Simulation summary

1. WSSe [Cm], -1.6% equibiaxial strain in (100): PBE+D3(BJ) unit cell dimension a 25.72 angstrom, b-axis lattice constant 3.165 angstrom, c-axis lattice parameter 5.479 angstrom, ρ 8.990 g/cm^3, average distance from each atom to its closest neighbor 2.441 angstrom, shortest W–neighbor distance in the first coordination shell 2.396 angstrom
2. AlB2N3 [Cm], at 12 GPa: HSE06@PBE calculated direct gap Eg,dir 4.633 eV